Calculated properties

Task: estimate the scalar-relativistic Hartree-Fock result for an isolated pair of neutral Mg and Pt atoms (lowest electronic state found, relative to the separate atoms) (remark: not checked against measurements; lacks spin-orbit coupling, which matters here).
Answer: interaction energy (1.5 Å apart) 12.65 eV, interaction energy (1.6 Å apart) 7.987 eV, interaction energy (1.8 Å apart) 2.900 eV, interaction energy (2 Å apart) 0.784 eV and interaction energy (2.2 Å apart) -0.376 eV

Q: What does hybrid DFT (HSE06) give for V_O + 2H defect complex in low-density amorphous InGaZnO4 (5.53 g cm⁻³) (average over sites, Fermi energy at the conduction band bottom, with respect to ½O2 and ½H2) (remark: a learned potential made the glass; not checked against measurements)?
A: The formation energy (charge +2) is 2.71 eV and the formation energy (charge 0) is 3.43 eV.

Task: estimate the r2SCAN on r2SCAN+rVV10 geometries result for a surface O atom (bonded to Si, and to Hf of the adsorbate; 0.3 Å below the adsorbate-free surface's top heavy atom) beside the adsorbed product of the step O-H* + HfI4 → O-HfI3* + HI on α-cristobalite SiO2(101) with 4.9 single silanols per nm² (coverage 0.61 per nm²) (remark: the product may have lower forms).
Answer: Bader charge of O (ground state) -1.42 e and Bader charge of O (with the core hole, counting its charge) -0.83 e

Task: estimate the RPBE result for S replacing Ni at a (110) twin boundary in NiSi (MnP-type) (boundary loaded with 1.47 solute atoms per nm²) (remark: not checked against measurements).
Answer: segregation energy from the same sort of site in bulk NiSi (negative if bound) (most stable site) -0.50 eV

Task: estimate the r2SCAN+rVV10 with PBEsol's Born charges and ε∞ result for rutile TiO2 ((001) film clamped to the lattice of RuO2, space group P42/mnm, the ideal rutile cell's axes a ≤ b, single domain at 0 K and fixed strain) (remark: this method missed its lab check; undoped rutile TiO2 comes out much too soft).
Answer: permittivity between fields of ±1 MV/cm (normal to the film) 221, polarization induced by 1 MV/cm (normal to the film) 19.52 μC/cm² and energy density stored at 1 MV/cm (normal to the film) 9.28 J/cm³

Q: What does r2SCAN+rVV10//rev-vdW-DF2 give for CH2CHCH2* + O* → CH2CCH2* + OH* on Mo(321) (remark: not checked against measurements)?
A: The reaction energy (each species adsorbed separately) is 0.66 eV.

Task: estimate the optB88-vdW//rev-vdW-DF2 result for N$_2$H$_4$(ads) → NH$_2$NH(ads) + H(ads) on Rh(111) at a NH precoverage of 4.0 nm⁻² (surface cell area 1.01 nm²) (remark: not checked against measurements).
Answer: reaction energy (each species adsorbed separately) -0.08 eV

Task: estimate the r2SCAN+rVV10//rev-vdW-DF2 result for CCHCHCCCHO adsorbed on Ir(211) (remark: the same calculation in rev-vdW-DF2 missed its lab check).
Answer: formation energy (against CH4(g), H2O(g) and H2(g)) 6.67 eV

Q: What does LC-ωPBE-D3(BJ)/SMD//B3LYP-D4 give for the aqueous cleavage of the Si-H bond of Si(GeH3)2(OH)-H (a cluster model of SiGe) by HF2⁻ (3 further explicit waters, etchant at 1 mol/L, associative path) (remark: this method missed its lab check; the change with temperature is unreliable)?
A: The log10 of the Eyring rate per bond in s⁻¹ (80 °C, 1 mol/L of etchant) is -0.4.

Task: estimate the DFT (r2SCAN) result for B on the Ga site next to a Ga monovacancy (B(Ga)–V(Ga)) in zinc-blende GaAs (F-43m, #216) (charge -3, Cs symmetry, local vibrational mode: the 2nd highest of 3).
Answer: harmonic wavenumber 466 cm-1, harmonic wavenumber (64-site cell, one k-point) 473 cm-1 and harmonic wavenumber (¹⁰B in place of ¹¹B at the defect's B) 488 cm-1

Task: estimate the rev-vdW-DF2 result for Al(C2H5)3 on Al-terminated RuAl(100) with 4.7 preadsorbed C2H5 per nm² (slab cell with a surface area of 1.07 nm²) (remark: this method missed its lab check on clean surfaces).
Answer: adsorption energy (negative if bound) -0.68 eV

Q: What does r2SCAN + Boltzmann transport give for fcc Rh(111) under a graphene monolayer (in-plane cell area 100 Å²) (remark: this method missed its lab check)?
A: The diffuseness 1 - p of electron scattering (share of drift momentum lost, 0 if specular) is 0.647 and the added resistivity times thickness per surface of a thick film is 3.36 μΩ cm nm.